Computed values

[LAK on r²SCAN geometries] amorphous InGaZnO4 of low density (5.24 g/cm³), O atom (bonded to 2 In and 2 Zn at 1.90 to 2.34 Å), defect-free, quenched sample 8 (remark: such values missed their lab check; a learned potential made the glass): C_Q(¹⁷O) = -2.88 MHz